Simulation summary

- trigonal MoSTe₃W [No. 156], arsenic dopant on a tellurium site (As_Te) (site 1 of 3), 1-in-12 replacement: DFT-PBE (remark: doubtful: it includes the strain energy of another functional's geometry) ΔE_sub 0.6 eV
- ε-Ag3Sn [Pmmn], Zn substituting for Ag (site 2 of 2), 1 in 24: PET-OMat-S (machine-learned potential) ΔE_sub 0.1 eV
- fluorite-type Al₂Cu [No. 225], tin dopant on an aluminum site (Sn_Al), 1-in-16 replacement: DFT-PBEsol ΔE_sub 0.4 eV
- hexagonal CSi₅ [No. 187], arsenic dopant on a silicon site (As_Si) (site 5 of 5), 1-in-30 replacement: SevenNet-0 (machine-learned potential) ΔE_sub -0.4 eV
- orthorhombic Ag₆SbSn [No. 25], aluminum dopant on a tin site (Al_Sn), 1-in-4 replacement: DFT-PBE ΔE_sub -0.1 eV
- trigonal HfS₂Se₂Zr [No. 156], chlorine dopant on a sulfur site (Cl_S) (next to 3 Hf), 1-in-8 replacement: r²SCAN+rVV10 (remark: doubtful: it includes the strain energy of another functional's geometry) ΔE_sub 0.1 eV
- CuAu-ordered InGaSb2 [P-4m2], Ru substituting for Ga, 1 in 8: DFT-PBE ΔE_sub 1.8 eV
- trigonal In₃PSb₂ [No. 156], mercury dopant on an indium site (Hg_In) (next to 4 Sb), 1-in-12 replacement: PET-OMAD-S (machine-learned potential) ΔE_sub 0.7 eV
- tetragonal CHfN₃Ti₃ [No. 123], sulfur dopant on a nitrogen site (S_N) (next to 6 Ti), 1-in-12 replacement: DFT-PBE ΔE_sub 1.3 eV
- trigonal Ge₃Si₂Sn [No. 156], antimony dopant on a germanium site (Sb_Ge) (next to 1 Si and 3 Sn), 1-in-12 replacement: DFT-PBE ΔE_sub 0.7 eV
- Nb3Sb [Pm-3n], Ge substituting for Sb, 1 in 8: DFT-r2SCAN ΔE_sub 0.2 eV
- Hf2ZrTiO8 [I-42m], Sc substituting for Zr, 1 in 4: PET-OMAD-S (machine-learned potential) ΔE_sub 1.8 eV
- tetragonal BaBi₆Sr [No. 123], lutetium dopant on a barium site (Lu_Ba), 1-in-4 replacement: PET-MAD-S 1.6 (machine-learned potential) ΔE_sub 1.2 eV
- trigonal S₄Se₄Sn₃Ti [No. 156], aluminum dopant on a tin site (Al_Sn) (next to 6 Se), 1-in-9 replacement: PBE+D3(BJ) ΔE_sub -0.7 eV
- trigonal S₃SeTaW [No. 156], vanadium dopant on a tantalum site, 1-in-4 replacement: MACE-MPA-0 (machine-learned potential) (remark: doubtful: it includes the strain energy of another functional's geometry) ΔE_sub 0.4 eV
- trigonal Mo₄S₅Te₃ [No. 156], phosphorus dopant on a sulfur site (P_S) (site 1 of 5), 1-in-20 replacement: DFT (LDA) (remark: doubtful: it includes the strain energy of another functional's geometry) ΔE_sub 1.5 eV
- CdSc2S4 [I-4], Pb substituting for Sc (site 2 of 2), 1 in 10: MACE-MPA-0 (machine-learned potential) ΔE_sub 3.7 eV
- trigonal CMoNTi [No. 156], vanadium dopant on a molybdenum site, 1-in-9 replacement: DFT-PBEsol ΔE_sub -0.7 eV
- tetragonal Co₉S₈ [No. 139], iodine dopant on a sulfur site (I_S) (4-fold site), 1-in-16 replacement: PET-OMat-S (machine-learned potential) ΔE_sub 2.1 eV
- trigonal C₂GeSi₂Sn [No. 156], boron dopant on a carbon site (B_C) (next to 3 Si and 1 Sn), 1-in-8 replacement: DFT-PBEsol (remark: doubtful) ΔE_sub -1.4 eV
- AlB2-type B₂Mo, carbon dopant on a boron site (C_B), 1-in-16 replacement: DFT (LDA) (remark: doubtful: it includes the strain energy of another functional's geometry) ΔE_sub 2.1 eV
- vacancy-ordered double perovskite Br₆Rb₂Sn, barium dopant on a rubidium site (Ba_Rb), 1-in-8 replacement: DFT-r2SCAN ΔE_sub -1.8 eV
- TaWS4 [P-6m2], Bi substituting for Ta, 1 in 4: r²SCAN+D3(BJ) ΔE_sub 5.6 eV
- trigonal Ga₃InTe₄ [No. 156], zinc dopant on an indium site (Zn_In), 1-in-4 replacement: PET-MAD-S 1.6 (machine-learned potential) (remark: doubtful: it includes the strain energy of another functional's geometry) ΔE_sub 0.4 eV
- trigonal CdSSeZn [No. 156], copper dopant on a zinc site (Cu_Zn) (site 3 of 3), 1-in-9 replacement: DFT-PBEsol ΔE_sub 1.5 eV
- hexagonal NbS₂Sn [No. 194], phosphorus dopant on a sulfur site (P_S), 1-in-16 replacement: DFT-PBE (remark: doubtful: it includes the strain energy of another functional's geometry) ΔE_sub 1.3 eV
- orthorhombic Mo₃ReS₈ [No. 25], vanadium dopant on a molybdenum site (site 1 of 3), 1-in-6 replacement: MACE-MPA-0 (machine-learned potential) (remark: doubtful: it includes the strain energy of another functional's geometry) ΔE_sub 0.4 eV
- monoclinic Ge₂STe [No. 8], indium dopant on a germanium site (In_Ge) (site 1 of 2), 1-in-18 replacement: DFT-PBE (remark: doubtful: it includes the strain energy of another functional's geometry) ΔE_sub 0.0 eV
- orthorhombic CdHg₃Te₄ [No. 25], gallium dopant on a mercury site (Ga_Hg) (site 1 of 4), 1-in-12 replacement: WC (remark: doubtful: it includes the strain energy of another functional's geometry) ΔE_sub 0.0 eV
- La3GdPt4Bi4 [P-43m], Zn substituting for Pt, 1 in 8: MACE-MPA-0 (machine-learned potential) ΔE_sub 1.7 eV
- rhombohedral AsAu₃S₃ [No. 161], zinc dopant on an arsenic site (Zn_As), 1-in-4 replacement: PET-OMat-S (machine-learned potential) ΔE_sub -0.2 eV
- rhombohedral GeSi₂Sn [No. 160], magnesium dopant on a tin site (Mg_Sn), 1-in-7 replacement: DFT (LDA) (remark: doubtful: it includes the strain energy of another functional's geometry) ΔE_sub 1.3 eV